{"compound": "Sn3GaSc2", "system": "film, in (001) orientation,, film thickness ~8 Å, plane indexed on the ordered lattice, Al replacing the outermost Sn atoms", "method": "HSE", "calculated band gap E_g [eV]": 0.0}
{"compound": "Sc3BC3", "system": "(110) film, about 12 Å thick (on the ordered crystal's own axes)", "method": "HSEsol+SOC", "calculated band gap E_g [eV]": 0.0}
{"compound": "Co9WTa2", "system": "film, in (0001) orientation,, ~12 Å thick ({111} of the parent cubic lattice)", "method": "GGA-PBEsol", "calculated band gap E_g [eV]": 0.0}
{"compound": "NiHfGe", "space_group": "Pnma", "system": "(010) surface plane, slab thickness = 3.8 Å", "method": "HSE", "remark": "doubtful", "calculated band gap E_g [eV]": 0.2}
{"compound": "Hg2CuBSe2S2", "space_group": "P1", "method": "HSE", "calculated band gap E_g [eV]": 0.9}
{"compound": "TiS3 (titanium trisulphide)", "space_group": "Cmcm", "system": "two-dimensional structure, layer count 1", "method": "LDA", "calculated band gap E_g [eV]": 0.2, "lab value": "bulk TiS3 (P21/m): band gap 1.3 eV"}
{"compound": "BiRb3S4", "space_group": "I-43m", "method": "DD-PBE0", "calculated band gap E_g [eV]": 3.3}
{"compound": "ZnBeS2", "space_group": "I-42d", "method": "MS0", "calculated band gap E_g [eV]": 3.8}
{"compound": "Au2Ba3Ge4", "system": "film, in (001) orientation,, film thickness ~9 Å, plane indexed on the ordered lattice, Ca replacing the outermost Ba atoms", "method": "TM", "calculated band gap E_g [eV]": 0.0}
{"compound": "Ag2CuAu", "space_group": "P4/mmm", "method": "WC", "calculated band gap E_g [eV]": 0.0}
{"compound": "LuNbO4", "space_group": "C2/m", "system": "(001) surface, 6.7 Å film", "method": "HSE", "calculated band gap E_g [eV]": 5.0}
{"compound": "HgCe", "space_group": "Pm-3m", "method": "HSE", "calculated band gap E_g [eV]": 0.0}
{"compound": "MgHgZnCdS4", "space_group": "Cm", "method": "r2SCAN0", "calculated band gap E_g [eV]": 3.0}
{"compound": "Ga2HgSe2", "space_group": "C2/m", "system": "(010) surface plane, slab thickness = 3.7 Å", "method": "HSE", "calculated band gap E_g [eV]": 1.8}
{"compound": "Pt2TaMg", "system": "film, in (110) orientation,, ~12 Å thick", "method": "MS-PBEl", "calculated band gap E_g [eV]": 0.0}
{"compound": "Bi2La4AsTe", "space_group": "P2/m", "method": "r²SCAN", "calculated band gap E_g [eV]": 0.0}